Computed values

Sc2HfAlC in P4/mmm, (001) surface, ending in HfAl over Sc2C; r2SCAN; WF 3.55 eV
monoclinic C12H10MgO5S in C2/c, vacant H site, frac. coords [0.19, 0.31, 0.2], Wyckoff symbol 8f; r²SCAN+rVV10 with HSE06 band edges; acceptor ionization energy (-1/0) 2.96 eV; (-1/0) thermodynamic transition level below the conduction band edge 1.22 eV
tetragonal Ca3SnS4 in P4/mmm, (001) facet, outermost layer half a plane of SnS, subsurface CaS; r2SCAN; surface energy σ 0.37 J m-2
EuF2 in Fm-3m, (100) surface, ending in half a plane of Eu over 2 F; r2SCAN; WF 2.57 eV
tetragonal strontium zinc silicate in P-421m, vacant Sr site; HSE06 (remark: further charges may be stable); (-2/-1) thermodynamic transition level above the valence band edge 1.00 eV; (-2/-1) thermodynamic transition level below the conduction band edge 4.81 eV
tetragonal MgMnGa4Se8 in P-4, (110) facet, outermost layer half a plane of Ga2Se4, subsurface MgMnGa2Se4, from the bulk band edges; HSE06; conduction band minimum below the vacuum level 4.24 eV
heazlewoodite (trinickel disulfide), (10-11) facet, outermost layer NiS, subsurface Ni; r2SCAN; surface energy σ 0.82 J m-2
α-aluminum oxide in R-3c, Ca–vacancy complex (Ca_{Al}–Va_{O}); PBE0; (+1/+2) thermodynamic transition level above the valence band edge 0.77 eV; (0/+1) thermodynamic transition level above the valence band edge 4.40 eV; acceptor ionization energy (-1/0) 5.33 eV
orthorhombic Sr3WN4 in Pmn21, native N interstitial, under the most favorable growth conditions for the defect; r²SCAN with HSE06 band edges; midgap formation energy 2.30 eV
orthorhombic GaPoCl in Pnnm; r²SCAN+rVV10; layer thickness between outermost atomic planes 5.16 angstrom; stacking period per layer in the parent crystal 7.16 angstrom; shortest distance between atoms in adjacent layers 3.53 angstrom
monoclinic Mg6Se5S in C2/m, S-site F; HSE06; (0/+1) thermodynamic transition level above the valence band edge 2.76 eV; donor ionization energy (0/+1) 0.01 eV
triclinic C32H28F6N8O4Zn in P-1, F-site S, 2i Wyckoff site with reduced coordinates (0.5, 1.0, 0.66); r²SCAN+rVV10 with HSE06 band edges; number of unpaired electrons per defect of charge +1 0.00; number of unpaired electrons per defect of charge 0 1; number of unpaired electrons per defect of charge -1 0.00
orthorhombic LaFeSi2 in Cmcm, neutral vacant Si site, Si-rich chemical potential, lattice site 4c, frac. coords. [0, 0.46, 0.25]; r2SCAN; formation energy before relaxation 0.98 eV; ΔM_tot 0.2 μB
rhombohedral ordered Ba3.5Ca0.5IrO6 in R32, (10-11) facet, outermost layer O, subsurface 2 Ba, from the bulk band edges; r2SCAN (remark: The ionisation energy lies outside the usual range, so it may be wrong); conduction band minimum below the vacuum level 1.57 eV
hexagonal Ca6GaN5 in P63/mcm, Ga on the N site, 6g site at (0.7, 0, 0.25), under growth conditions most favorable to the defect; r²SCAN with HSE06 band edges (remark: further charges may be stable); midgap formation energy 0.83 eV
rhombohedral ordered Mg0.5Hg0.5O in R-3m, Hg on the Mg site; r²SCAN with HSE06 band edges; number of unpaired electrons per defect of charge +2 2; number of unpaired electrons per defect of charge +1 1; number of unpaired electrons per defect of charge 0 0.00
monoclinic Hf5TaC6 in C2/m, dilute Sn impurity; r2SCAN (remark: it replaces Ta; with a chemical potential of -1.74 eV for the replaced atom); solution energy relative to the elemental solute 3.95 eV
monoclinic La2AgSn2 in C2/m, (001) facet, outermost layer Sn, subsurface Ag; r2SCAN; surface energy σ 0.83 J m-2
triclinic ordered Ba0.25Sr0.75CoO3 in P1, (01-1) facet, outermost layer BaSr, subsurface 2 O, from the bulk band edges; r²SCAN+U; E_vac − E_VBM 4.35 eV
CaF2 in Fm-3m, La on Ca's site next to a vacancy of Ca; r2SCAN (remark: at or just beyond a band edge in HSE06); (-2/-1) thermodynamic transition level above the valence band edge 8.25 eV
monoclinic zirconium dioxide in P21/c, N–Ta complex (N_{O}–Ta_{Zr}); r2SCAN; E_rel (lowest found at r = 4.63 Å, q = 0, zero at the nearest pair) 0.33 eV; E_rel (lowest found at r = 4.94 Å, q = 0, zero at the nearest pair) 0.35 eV
gallium phosphide, O–O complex (O_{P}–O_{P}); r2SCAN (remark: the host may rearrange around O_P–O_P(0)); (0/+2) thermodynamic transition level above the valence band edge 0.34 eV; (-2/0) thermodynamic transition level above the valence band edge 1.79 eV
NixMg1−xTiO3 (x = 0.375) in R-3, randomly mixed alloy; r²SCAN+U; V/N 10.2 Å³/atom
A-lanthana, Si–O complex (Si_{La}–O_{i}); r2SCAN; binding energy E_b (> 0 is attractive) for (Si_{La}-O_{i})^{+2} formed from Si_{La}^{+1} + O_{i}^{+1} 0.26 eV; binding energy E_b (> 0 is attractive) for (Si_{La}-O_{i})^{+1} formed from Si_{La}^{+1} + O_{i}^{0} -0.17 eV; binding energy E_b (> 0 is attractive) for (Si_{La}-O_{i})^{-1} formed from Si_{La}^{+1} + O_{i}^{-2} 1.00 eV